Calculated properties

BEEF-vdW on rescaled rev-vdW-DF2 geometries gives Hf in place of one W atom 3.1 Å below the Si-terminated tetragonal WSi2(112) surface (remark: the same calculation in rev-vdW-DF2 missed its lab check on pure metals) a substitution energy of Hf for W relative to bulk Hf and bulk W of 0.13 eV and a seg. energy (ref. like site at depth 5.1 Å, negative favors this site) of -0.27 eV.

rev-vdW-DF2 gives Ru(0001) with one top-layer Ru atom replaced by Cu (remark: this method missed its lab check on pure metals) a substitution energy of Cu for Ru relative to bulk Cu and bulk Ru of 0.01 eV and a seg. energy (ref. like site at depth 4.2 Å, negative favors this site) of -0.82 eV.

r2SCAN+rVV10 on rescaled rev-vdW-DF2 geometries predicts that Zn in place of one Si atom in the top plane of the Si-terminated NbSi2(10-12) surface (remark: the same calculation in rev-vdW-DF2 missed its lab check on pure metals) has a substitution energy of Zn for Si relative to bulk Zn and bulk Si of 1.27 eV and a seg. energy (ref. like site at depth 4.1 Å, negative favors this site) of 0.12 eV.

BEEF-vdW on rescaled rev-vdW-DF2 geometries gives O in place of one Ir atom in the top plane of the Ir(100) surface (O relaxes off the site) (remark: the same calculation in rev-vdW-DF2 missed its lab check on pure metals; the real surface reconstructs, unlike this one; metastable, as the impurity lies lower away from the site) a substitution energy of O for Ir (O referenced to gas-phase H2O minus H2, Ir to solid Ir) of 1.11 eV and a seg. energy (ref. like site at depth 3.8 Å, negative favors this site) of -3.29 eV.